Within r2SCAN+rVV10, RbAlF4 (P4/mmm) is found to have a ρ of 3.79 g/cm^3, an energy relative to competing phases of 7 meV atom⁻¹ and a cohesive energy Ec of 5.05 eV per atom.